Computed values

GeSe2 in non-crystalline form, one CH4 molecule, site of lowest insertion energy in one supercell, nearest atom of the unperturbed glass 3.61 Å from its center, tightest contact H–Se 3.09 Å, thermal motion neglected by r²SCAN+rVV10 (remark: a learned potential made the glass) → ω_harm of the guest (13th highest mode, fixed host) 100 cm^-1, ω_harm of the guest (14th highest mode, fixed host) 80 cm^-1
hydroxylated monoclinic HfO2(-111), with 2.3 terminal OH and 2.3 bridging OH per nm², surface O atom (bonded to 2 Hf, and to Zn of the adsorbate; 0.6 Å below the adsorbate-free surface's top heavy atom) beside the adsorbed product of the step O-H* + O-ZnEt* → (O)2Zn* + C2H6 (earlier: ZnEt2 binds at O-H and loses Et as C2H6), coverage 0.76 per nm² by PBEsol ΔSCF on r²SCAN+rVV10 geometries (remark: its lab check passed, but had no case like this; the product may have lower forms) → O 1s core-level binding energy (CLBE, from the surface's pre-adsorption vacuum level, aligned to one measured peak) 535.82 eV, O 1s binding energy shift relative to the substrate peak 0.47 eV
Ga on Si's site near the interface of Si3N4 on the polar faces of Al0.25Ga0.75N, 5.6 Å into the amorphous Si3N4 from interface 1, the metal face, (0001), of Al0.25Ga0.75N against Si3N4, at a site bonded to 4 N, Fermi level at the VBM of Al0.25Ga0.75N, against α-Ga and Si by HISS (remark: one site in one model; includes a wider rearrangement of the stack; a hybrid's energy for a metal is a doubtful reference; not checked against measurements) → ΔEf, charge state +1 0.20 eV
germanium-doped Hf0.75Zr0.25O2 in the polar Pca2_1 phase, Ge on 6.25% of cation sites, fully relaxed, one Hf23Zr7Ge2O64 special quasirandom structure (SQS), single-domain, x_1 along the long axis and x_3 along P, with P referenced to fluorite by r²SCAN+rVV10 (remark: not checked against measurements) → elastic tensor component C44 88 GPa, elastic tensor component C55 68 GPa, elastic tensor component C66 113 GPa
orthorhombic antipolar ZrO2 (space group No. 61, Pbca) containing silver on 6.25% of its cation sites and charge-balancing oxygen vacancies on 4.69% of its O sites, relaxed lattice parameters and positions (zero stress), one Zr30Ag2O61 SQS, no configurational averaging by DFT-LDA (remark: not checked against measurements) → smallest of the three pseudocubic lattice parameters 4.975 Å, intermediate pseudocubic lattice parameter 5.075 Å, maximum pseudocubic lattice parameter 5.204 Å
amorphous In-Zn oxide (In:Zn = 5:1), O atom (bonded to 3 In and 1 Zn; 3.07 Å from the defect) at interstitial H (charge -1; as H on metal; nearest metals In at 1.9 Å, In at 2.0 Å, In at 2.8 Å, Zn at 3.0 Å and In at 3.2 Å) by LAK on r²SCAN geometries (remark: such values missed their lab check; a learned potential made the glass; usually not the lowest form at this charge; includes a lasting rearrangement of the glass) → ¹⁷O C_Q 3.59 MHz
initially clean Ir(111) after adsorption of 15.7 O atoms per nm², reaction H2O(g) → O(surface) + H2(g), surface unit cell of 0.76 nm² by RPBE//r²SCAN+rVV10 (remark: r2SCAN+rVV10 missed its lab check; a rebuilt layer, which a real surface needn't reach) → mean energy change of the reaction on going from zero to this coverage 1.59 eV
w-AlN, interstitial Mg atom, net charge +2 e by r²SCAN + T-matrix (remark: not checked against measurements; the defect's scattering is probably a little low; a charged defect's resonance can depend on the cell's size) → lowest resonance frequency of phonon scattering from scattering phase shifts, sharp and broad resonances alike 6.0 THz